In$_{5}$NP$_{4}$ (R3m, no. 160) (uniaxially strained by +1.5% along [0001]) was studied in SevenNet-0 (machine-learned potential), where its strain energy equals 1.402 meV atom⁻¹ and its uniaxial stress σ (positive in tension) equals 1.239 GPa. InGaZnO$_{4}$ (R3m, no. 160) (uniaxially strained by -2% along [0001]) was studied in PET-OMAD-S+D3(BJ) (machine-learned potential), where its strain energy equals 2.576 meV atom⁻¹ and its uniaxial stress σ (positive in tension) equals -3.551 GPa. Within r2SCAN+rVV10, ScMoN$_{3}$ (Ama2, no. 40) ((100)-plane biaxial strain: +3%) is found to have a strain energy of 12.86 meV atom⁻¹ and an average of the two in-plane principal stresses (tension taken as positive) of 4.770 GPa. ZnTe (P6$_{4}$22, no. 181) (applied [0001]–[1$\bar{1}$00] shear of +4.5%) was studied in r²SCAN, where its strain energy equals 5.192 meV atom⁻¹ and its shear stress σ$_{s}$ equals 1.423 GPa. Within PBE0, HgTe (P42/mnm) (+1% biaxial strain in the (001) plane) is found to have a strain energy of 1.253 meV atom⁻¹ and an average of the two in-plane principal stresses (tension taken as positive) of 0.541 GPa. Within GGA-PBEsol, ordered Ba$_{0.5}$Sr$_{0.5}$Pb$_{2}$Te$_{3}$ (C2/m, no. 12) (uniaxially strained by -1.2% along [010]) is found to have a strain energy of 0.639 meV atom⁻¹ and a uniaxial stress σ (positive in tension) of -0.479 GPa. Within SevenNet-0 (machine-learned potential), MnRh2Al3 (P4/mmm) (+0.75% biaxial strain in the (001) plane) is found to have a strain energy of 0.614 meV atom⁻¹ and an average of the two in-plane principal stresses (tension taken as positive) of 1.019 GPa. Within DFT-LDA, ordered GeS$_{1.5}$Se$_{0.5}$ (Pm, no. 6) (+2% (100) biaxial strain, out-of-plane dimension fixed) is found to have a strain energy of 9.282 meV atom⁻¹ and an average of the two in-plane principal stresses (tension taken as positive) of 3.700 GPa. Within r²SCAN, ordered In$_{0.2}$Sc$_{0.2}$Al$_{0.6}$N (R3m, no. 160) (uniaxially strained by +1.2% along [0001]) is found to have a strain energy of 1.857 meV atom⁻¹ and a uniaxial stress σ (positive in tension) of 4.072 GPa. Within GGA-PBEsol, Ga2Al3N5 (I4/mmm) (+3.6% shear strain between [110] and [001]) is found to have a strain energy of 9.342 meV atom⁻¹ and a shear stress σ$_{s}$ of 9.495 GPa. Within MACE-MPA-0 (machine-learned potential), SrNiRuGe$_{2}$ (I$\bar{4}$m2, no. 119) ((001)-plane biaxial strain: +1.5%) is found to have a strain energy of 2.676 meV atom⁻¹ and an average of the two in-plane principal stresses (tension taken as positive) of 1.510 GPa. Within PBEsol+SOC, ordered Ba$_{0.5}$Sr$_{0.5}$AgP (P$\bar{3}$m1, no. 164) ((0001)-plane biaxial strain: -3.6%) is found to have a strain energy of 30.27 meV atom⁻¹ and an average of the two in-plane principal stresses (tension taken as positive) of -5.993 GPa.